First-principles data

| formula | space group | functional | average distance from the Sn site to its 8 nearest neighbors [angstrom] |
|---|---|---|---|
| SnAsO4F | No. 12 | HSE | 2.369 |